DFT results

CoNiAg₂F₇ (space group #74); r²SCAN+U; electron DOS effective mass: 9.3 m_0; effective density of states in the conduction band at 300 K: 7.1e+20 per cm³; E(next same-spin CB) − E(lowest CB): 0.00 eV; E_CBM(opposite spin) − E_CBM: 1.84 eV; hole effective mass m_p*: 5.6 m_0; density-of-states mass m_d* for holes: 5.3 m_0
BiRa₂F₈ (space group #44); r2SCAN meta-GGA; electron DOS effective mass: 11 m_0; effective density of states in the conduction band at 300 K: 8.9e+20 per cm³; hole effective mass m_p*: 16 m_0; density-of-states mass m_d* for holes: 13 m_0; N_v at 300 K: 1.1e+21 per cm³; energy separation to the next valence band of the same spin: 0.75 eV
NaCu2(SeO4)2(OH)2 (space group C2/m); r2SCAN meta-GGA; electron DOS effective mass: 6.8 m_0; effective density of states in the conduction band at 300 K: 4.4e+20 per cm³; E(next same-spin CB) − E(lowest CB): 1.05 eV; E_CBM(opposite spin) − E_CBM: 0.10 eV; hole effective mass m_p*: 3.3 m_0; density-of-states mass m_d* for holes: 2.1 m_0
Ba3Sr2Sb3 (space group P63/mcm); r²SCAN+rVV10; electron DOS effective mass: 0.35 m_0; effective density of states in the conduction band at 300 K: 5.1e+18 per cm³; E(next same-spin CB) − E(lowest CB): 0.12 eV; hole effective mass m_p*: 2.4 m_0; density-of-states mass m_d* for holes: 3.6 m_0; N_v at 300 K: 1.7e+20 per cm³
Cs₆I₅ (space group #12); r²SCAN+rVV10; electron DOS effective mass: 3.3 m_0; effective density of states in the conduction band at 300 K: 1.5e+20 per cm³; E(next same-spin CB) − E(lowest CB): 0.36 eV; hole effective mass m_p*: 3.2 m_0; density-of-states mass m_d* for holes: 2.8 m_0; N_v at 300 K: 1.1e+20 per cm³
SnSb3(PO4)4 (space group Pm); r2SCAN meta-GGA; electron DOS effective mass: 10 m_0; effective density of states in the conduction band at 300 K: 8e+20 per cm³; E(next same-spin CB) − E(lowest CB): 2.75 eV; hole effective mass m_p*: 6.0 m_0; density-of-states mass m_d* for holes: 10 m_0; N_v at 300 K: 8.4e+20 per cm³
RuBaO₄F (space group #2); r2SCAN meta-GGA; electron DOS effective mass: 5.3 m_0; effective density of states in the conduction band at 300 K: 3.1e+20 per cm³; E(next same-spin CB) − E(lowest CB): 0.00 eV; hole effective mass m_p*: 21 m_0; density-of-states mass m_d* for holes: 17 m_0; N_v at 300 K: 1.7e+21 per cm³